DFT results

At the r2SCAN level, Se substituting for Sb (next to 1 Ga and 3 In) in InGa2AsSb2 [P3m1] (1 in 8) shows a substitution energy of -0.62 eV.
According to PET-OMat-S (machine-learned potential), Te-site I in HgTe [P3₂21, trigonal] (under +2.25% of biaxial strain in the (0001) plane, 1 in 12) has a substitution energy of -0.20 eV.
At the LDA level, Zn-site Ga (site 3 of 3) in Hg₃Zn₃S₅Se [P3m1, trigonal] (1 in 9) (remark: doubtful: it includes the strain energy of another functional's geometry) shows a substitution energy of 0.85 eV.
At the SevenNet-0 (machine-learned potential) level, Sc-site Nb in SrScB₄C₄ [P4/m, tetragonal] (1 in 4) shows a substitution energy of 2.35 eV.